DFT results

Q: What does DFT (r2SCAN) give for Mn4Fe3 (P1)?
A: The volume is 13.1 Å^3/atom.

Task: estimate the DFT (PBEsol) result for antiperovskite Cr₃GaN (Pm-3m, cubic).
Answer: volume 10.8 Å^3/atom